Computed values

A neutral H interstitial in alpha-aluminium trifluoride (R3̄c, no. 167) (32-atom host supercell, Al-rich regime) was studied in PBEsol, where its E_form equals 2.69 eV. GeSiN₂O (Cm, no. 8) was studied in PBE, where its calculated energy gap equals 3.65 eV.